DFT results

compound; system; method; remark; initial-state Ga 1s core-level binding energy shift relative to the Ga average in the defect-free film [eV]; initial-state Ga 1s core-level binding energy shift relative to the same atom in the defect-free structure [eV]
a-InGaZnO₄ at a low density of 5.24 g/cm³; "Ga atom (neighbours O at 1.82, 1.85, 1.86 and 1.91 Å; nearest metal Ga at 2.76 Å; 1.93 Å from the defect) at an O vacancy (charge +2; the missing O was bonded to 1 In and 2 Ga; nearest metals Ga at 1.9 Å, Ga at 2.2 Å, In at 2.7 Å, Ga at 3.2 Å and Zn at 3.5 Å)"; r2SCAN meta-GGA; "not checked against measurements; a learned potential made the glass; without the cell's charged background, about 0.2 eV higher per unit of positive charge; with the core hole its sign may differ"; 0.86; 0.68